Simulation summary

1. Ge: DFT (PBE) modulus of rigidity (Hill average) 44.49 GPa, Young's modulus (Voigt–Reuss–Hill average) 107.3 GPa, relative energy E$_{rel}$ (reference: P43212 structure) -141.1 meV atom⁻¹, Poisson's ratio ν$_H$ in the Hill approximation 0.206, empirically predicted hardness H$_V$ 6.718 GPa, longitudinal wave velocity of the polycrystalline aggregate 4.889 km/s; vs lab value: shear modulus = 54.6 GPa, Young's modulus = 130 GPa, Poisson's ratio = 0.28, Vickers hardness = 780 kgf/mm² (diamond), longitudinal speed of sound = 5.32 km/s
2. double perovskite Ba2ScNbO6 in Fm-3m: PBE0 computed E$_g$^dir 4.892 eV
3. beta-GaHO$_2$, biaxially strained by +2% in the (001) plane: DFT (r2SCAN) lattice parameter a 3.017 angstrom, cell parameter along the b axis 4.433 angstrom, lattice parameter c 4.843 angstrom, ρ$_{calc}$ 5.267 g/cm3, avg. NN distance r$_{NN}$ 1.397 angstrom, shortest Ga nearest-neighbour distance 1.936 angstrom; vs lab value: unstrained GaHO2 (phase not stated): density = 5.23 g/cm³ (orthorhombic)
4. Ba2FeNbO6 in Amm2: CHGNet 0.3.0 (machine-learned potential) B$_0$ 118 GPa
5. GeSi2O6 in C222, on the lattice of SnSi2O6: mBJ electron effective mass 0.58 m₀
6. Ba$_2$O$_6$SnTi in P4/mmm, No. 123, biaxially strained by +1% in the (001) plane: DFT (LDA) total energy per atom referenced to zero strain 2.835 meV atom⁻¹, average in-plane stress (tensile positive) 3.424 GPa
7. BiSbSTe2, sheet: DFT (PBEsol) lattice parameter a 4.165 angstrom, cell parameter along the b axis 7.232 angstrom, avg. NN distance r$_{NN}$ 2.939 angstrom, thickness excluding van der Waals radii 6.946 angstrom
8. alpha-Bi$_2$Se$_3$, biaxially strained by -1% in the (0001) plane: GFN1-xTB (tight binding) total energy per atom referenced to zero strain 1.206 meV atom⁻¹, average in-plane stress (tensile positive) -0.763 GPa
9. ordered Ga$_{0.625}$Al$_{0.375}$As in P3m1, No. 156, P3m1 ordered phase, 38% dissimilar pairs: GFN1-xTB (tight binding) atomic volume 23.1 Å^3/atom
10. MnFe6Pd in P4/mmm: DFT (PBE) electronic density of states near the Fermi level (within about 0.2 eV) 0.971 states/eV per atom, electron spin polarization in an energy window around E$_F$ 1.26 %, maximum site-projected spin moment 2.594 Bohr magnetons
11. NbSi$_4$V$_2$Zr in Pmm2, No. 25, under an applied pressure of 8 GPa: DFT (r2SCAN) atomic volume 14.4 Å^3/atom
12. In$_3$N$_8$Sc$_2$Y$_3$ in Cm, No. 8, biaxially strained by +2% in the (010) plane: PET-OMAD-S (machine-learned potential) total energy per atom referenced to zero strain 10.76 meV atom⁻¹, average in-plane stress (tensile positive) 6.657 GPa